{"compound": "non-crystalline Si3N4 with 4.3 surface NH2 and 4.3 surface NH per square nanometer", "system": "reaction Ru(chd)(CO)3 → Ru(chd)(CO)2* + CO (Ru(chd)(CO)3 = tricarbonyl(1,3-cyclohexadiene)ruthenium), cell footprint 1.16 nm², gas pressure set to 10 Pa", "method": "transition-state theory on r²SCAN+rVV10", "remark": "this method missed its lab check on sticking probabilities; its edge-sharing tetrahedra may be unusually reactive; one patch of a glass that a learned potential made; the slab has a lower form", "common logarithm of the net per-site reaction rate in s⁻¹ at 150 °C, competition from other reactions ignored": -11.4, "common logarithm of the net per-site reaction rate in s⁻¹ at 250 °C, competition from other reactions ignored": -9.3, "common logarithm of the net per-site reaction rate in s⁻¹ at 350 °C, competition from other reactions ignored": -7.9, "common logarithm of the net per-site reaction rate in s⁻¹ at 450 °C, competition from other reactions ignored": -6.9}
{"compound": "W (110), bare", "system": "reaction Hf(NMe2)4 → C8H23HfN4* + H* (by C-H scission; Hf(NMe2)4 = tetrakis(dimethylamido)hafnium) at a full inhibitor layer of butylamine (bound by BuNH2 → C4H10N* + ½ H2; 6.1 per nm²), less one molecule per cell,, cell footprint 1.48 nm², gas pressure set to 10 Pa", "method": "transition-state theory on optB88-vdW//r²SCAN+rVV10", "remark": "not checked against measurements; from a constrained structure, not a true saddle; the final products' energy is unknown; with estimated vibrations", "common logarithm of the net per-site reaction rate in s⁻¹ at 150 °C, competition from other reactions ignored": -60.4, "common logarithm of the net per-site reaction rate in s⁻¹ at 250 °C, competition from other reactions ignored": -50.1, "common logarithm of the net per-site reaction rate in s⁻¹ at 350 °C, competition from other reactions ignored": -43.2}
{"compound": "amorphous SiO2 with 4.1 OH per nm²", "system": "reaction [C2H2N3]* + HfCl4 → Cl* + [C2H2N3]HfCl3 at a full inhibitor layer of 1,2,4-triazole (bound by triazole + OH* → C2H2N3* + H2O; 3.4 per nm²), less one molecule per cell,, 1.45 nm² cell, gas at 10 Pa", "method": "transition-state theory on HSE06-D3(BJ)//r²SCAN+rVV10", "remark": "not checked against measurements; one patch of a glass that a learned potential made; the slab has a lower form; with estimated vibrations", "common logarithm of the net per-site reaction rate in s⁻¹ at 150 °C, competition from other reactions ignored": -6.2, "common logarithm of the net per-site reaction rate in s⁻¹ at 250 °C, competition from other reactions ignored": -2.6, "common logarithm of the net per-site reaction rate in s⁻¹ at 350 °C, competition from other reactions ignored": -1.0}
{"compound": "Cu (111), bare", "system": "reaction Hf(NMe2)4 → Hf(NMe2)3* + NMe2* (Hf(NMe2)4 = tetrakis(dimethylamido)hafnium) at a full inhibitor layer of ethanethiol (bound by EtSH → C2H5S* + ½ H2; 6.1 per nm²), less one molecule per cell,, cell footprint 1.48 nm², gas pressure set to 10 Pa", "method": "transition-state theory on rev-vdW-DF2//r²SCAN+rVV10", "remark": "not checked against measurements; from a constrained structure, not a true saddle; the final products' energy is unknown; with estimated vibrations", "common logarithm of the net per-site reaction rate in s⁻¹ at 150 °C, competition from other reactions ignored": -31.9, "common logarithm of the net per-site reaction rate in s⁻¹ at 250 °C, competition from other reactions ignored": -26.9, "common logarithm of the net per-site reaction rate in s⁻¹ at 350 °C, competition from other reactions ignored": -23.4}
{"compound": "hydroxyl-covered hexagonal La2O3(0001) (OH coverage 10.0 nm⁻²)", "system": "reaction OH* + BuSH → SBu* + H2O (BuSH = butanethiol), cell footprint 1.20 nm², gas pressure set to 10 Pa", "method": "transition-state theory on optB88-vdW//r²SCAN+rVV10", "remark": "r2SCAN+rVV10 missed its lab check on sticking probabilities; an upper limit; includes a rearrangement of the surface; no saddle was found; the slab has a lower form; the surface has many forms, and lower ones may exist", "common logarithm of the net per-site reaction rate in s⁻¹ at 150 °C, competition from other reactions ignored": 4.4, "common logarithm of the net per-site reaction rate in s⁻¹ at 250 °C, competition from other reactions ignored": 4.2, "common logarithm of the net per-site reaction rate in s⁻¹ at 350 °C, competition from other reactions ignored": 4.0, "common logarithm of the net per-site reaction rate in s⁻¹ at 450 °C, competition from other reactions ignored": 3.9}
{"compound": "Mo (110), bare", "system": "reaction BuSH → C4H9S* + H* (by C-H scission; BuSH = butanethiol), cell footprint 1.12 nm², gas pressure set to 10 Pa", "method": "transition-state theory on optB88-vdW//r²SCAN+rVV10", "remark": "r2SCAN+rVV10 missed its lab check on sticking probabilities; assumes that the H is carried off; with estimated vibrations", "common logarithm of the net per-site reaction rate in s⁻¹ at 150 °C, competition from other reactions ignored": 4.2, "common logarithm of the net per-site reaction rate in s⁻¹ at 250 °C, competition from other reactions ignored": 4.4, "common logarithm of the net per-site reaction rate in s⁻¹ at 350 °C, competition from other reactions ignored": 4.3, "common logarithm of the net per-site reaction rate in s⁻¹ at 450 °C, competition from other reactions ignored": 4.3}
{"compound": "amorphous MoO3 surface bearing 4.1 OH groups per square nanometer, a model of the native oxide on Mo metal", "system": "reaction HfCp2Me2 → HfC12H16* (in which its Hf-C bond parts; HfCp2Me2 = bis(cyclopentadienyl)dimethylhafnium), cell footprint 1.46 nm², gas pressure set to 10 Pa", "method": "transition-state theory on HSE06-D3(BJ)//r²SCAN+rVV10", "remark": "r2SCAN+rVV10 missed its lab check on sticking probabilities; a spin crossing wasn't calculated; an upper limit; no saddle was found; one patch of a glass that a learned potential made", "common logarithm of the net per-site reaction rate in s⁻¹ at 150 °C, competition from other reactions ignored": 4.1, "common logarithm of the net per-site reaction rate in s⁻¹ at 250 °C, competition from other reactions ignored": 4.1, "common logarithm of the net per-site reaction rate in s⁻¹ at 350 °C, competition from other reactions ignored": 4.1, "common logarithm of the net per-site reaction rate in s⁻¹ at 450 °C, competition from other reactions ignored": 4.0}
{"compound": "non-crystalline HfO2 with 6.7 surface OH groups per square nanometer", "system": "reaction C5H13O3Si* + H* → C5H14O3Si at a full inhibitor layer of trimethoxy(propyl)silane (bound by Si(nPr)(OMe)3 + H* → SiC5H13O2* + CH4O; 2.5 per nm²), 1.19 nm² surface unit cell", "method": "transition-state theory on rev-vdW-DF2//r²SCAN+rVV10", "remark": "r2SCAN+rVV10 missed its lab check on layers' densities and losses; a higher saddle may lie on the way; one patch of a glass that a learned potential made; the loss may only thin the layer", "common logarithm of the net per-site reaction rate in s⁻¹ at 150 °C, competition from other reactions ignored": 0.2, "common logarithm of the net per-site reaction rate in s⁻¹ at 250 °C, competition from other reactions ignored": 4.3, "common logarithm of the net per-site reaction rate in s⁻¹ at 350 °C, competition from other reactions ignored": 6.5, "common logarithm of the net per-site reaction rate in s⁻¹ at 450 °C, competition from other reactions ignored": 7.7}
{"compound": "Co (0001), bare", "system": "reaction CoCp2 → C10H9Co* + H* (by C-H scission; CoCp2 = bis(cyclopentadienyl)cobalt), cell footprint 0.84 nm², gas pressure set to 10 Pa", "method": "transition-state theory on r²SCAN+rVV10", "remark": "this method missed its lab check on sticking probabilities; assumes that the H is carried off; crowded by its periodic images; the adsorbed molecule has a nearly broken bond; with estimated vibrations", "common logarithm of the net per-site reaction rate in s⁻¹ at 150 °C, competition from other reactions ignored": 2.2, "common logarithm of the net per-site reaction rate in s⁻¹ at 250 °C, competition from other reactions ignored": 3.9, "common logarithm of the net per-site reaction rate in s⁻¹ at 350 °C, competition from other reactions ignored": 4.2, "common logarithm of the net per-site reaction rate in s⁻¹ at 450 °C, competition from other reactions ignored": 4.1}
{"compound": "native-oxide model for ruthenium consisting of a disordered RuO2 layer on Ru(0001) with 3.8 OH per square nanometre", "system": "reaction AcOH → OAc* + H* (by O-H scission; AcOH = acetic acid), cell footprint 1.57 nm², gas pressure set to 10 Pa", "method": "transition-state theory on r²SCAN+rVV10", "remark": "this method missed its lab check on sticking probabilities; a lower path may exist; one patch of a glass that a learned potential made; the product can fall back, so it assumes a further step that takes 1 s; the saddle may be that of another motion; with estimated vibrations", "common logarithm of the net per-site reaction rate in s⁻¹ at 150 °C, competition from other reactions ignored": 0.3, "common logarithm of the net per-site reaction rate in s⁻¹ at 250 °C, competition from other reactions ignored": 0.1, "common logarithm of the net per-site reaction rate in s⁻¹ at 350 °C, competition from other reactions ignored": -1.6, "common logarithm of the net per-site reaction rate in s⁻¹ at 450 °C, competition from other reactions ignored": -3.3}
{"compound": "Cu2O(100) with a bridging OH density of 5.6 nm⁻², as a model of the native oxide on Cu", "system": "reaction O-H* + AlMe2(OiPr) → O-AlMe(OiPr)* + CH4 (AlMe2(OiPr) = isopropoxodimethylaluminium), cell footprint 1.43 nm², gas pressure set to 10 Pa", "method": "transition-state theory on optB88-vdW//r²SCAN+rVV10", "remark": "r2SCAN+rVV10 missed its lab check on sticking probabilities; includes a rearrangement of the surface; with estimated vibrations", "common logarithm of the net per-site reaction rate in s⁻¹ at 150 °C, competition from other reactions ignored": 4.4, "common logarithm of the net per-site reaction rate in s⁻¹ at 250 °C, competition from other reactions ignored": 4.3, "common logarithm of the net per-site reaction rate in s⁻¹ at 350 °C, competition from other reactions ignored": 4.3, "common logarithm of the net per-site reaction rate in s⁻¹ at 450 °C, competition from other reactions ignored": 4.2}
{"compound": "non-crystalline Al2O3 with 7.2 surface OH groups per square nanometer", "system": "reaction MoF6 → MoF5* + F* at a full inhibitor layer of ethanol (bound by EtOH + OH* → C2H5O* + H2O; 5.4 per nm²), cell footprint 1.11 nm², gas pressure set to 10 Pa", "method": "transition-state theory on r²SCAN+rVV10", "remark": "not checked against measurements; one patch of a glass that a learned potential made; the product can fall back, so it assumes a further step that takes 1 s; the slab has a lower form; with estimated vibrations", "common logarithm of the net per-site reaction rate in s⁻¹ at 250 °C, competition from other reactions ignored": -12.1, "common logarithm of the net per-site reaction rate in s⁻¹ at 400 °C, competition from other reactions ignored": -12.3, "common logarithm of the net per-site reaction rate in s⁻¹ at 550 °C, competition from other reactions ignored": -12.3}